Formula	Symmetry	Functional	Free-carrier plasma frequency [eV]	RMS Fermi velocity [×10⁵ m/s]	Product of resistivity and mean free path [×10⁻¹⁶ Ω m²]	Lowest free-carrier plasma energy [eV]	Maximum plasma frequency [eV]	ρ × λ (best axis) [×10⁻¹⁶ Ω m²]
BaIn4Ge2	P42/mnm	DFT-r2SCAN	4.04	6.21	20.3	3.57	4.85	14.6